Simulation summary

WOF2/W(110) adsorption system / RPBE//rev-vdW-DF2 (remark: the same calculation in rev-vdW-DF2 missed its lab check on binding energies) / harmonic free energy of adsorption at 10 Pa and 200 °C: -2.22 eV / harmonic free energy of adsorption at 10 Pa and 300 °C: -1.94 eV / harmonic free energy of adsorption at 10 Pa and 400 °C: -1.66 eV
adsorbed SiH3CH3 on the Ru/Si-terminated (110) surface of CsCl-type RuSi / rev-vdW-DF2 (remark: this method missed its lab check on binding energies) / harmonic free energy of adsorption at 10 Pa and 200 °C: -0.46 eV / harmonic free energy of adsorption at 10 Pa and 300 °C: -0.21 eV / harmonic free energy of adsorption at 10 Pa and 400 °C: 0.03 eV
NO/Ru(10-11) adsorption system / optB88-vdW//rev-vdW-DF2 (remark: the same calculation in rev-vdW-DF2 missed its lab check on binding energies) / harmonic free energy of adsorption at 10 Pa and 200 °C: -1.72 eV / harmonic free energy of adsorption at 10 Pa and 300 °C: -1.45 eV / harmonic free energy of adsorption at 10 Pa and 400 °C: -1.19 eV
CO adsorbed on the Co/Si-terminated CoSi2(110) surface / RPBE//rev-vdW-DF2 (remark: the same calculation in rev-vdW-DF2 missed its lab check on binding energies) / harmonic free energy of adsorption at 10 Pa and 200 °C: -0.23 eV / harmonic free energy of adsorption at 10 Pa and 300 °C: 0.00 eV / harmonic free energy of adsorption at 10 Pa and 400 °C: 0.22 eV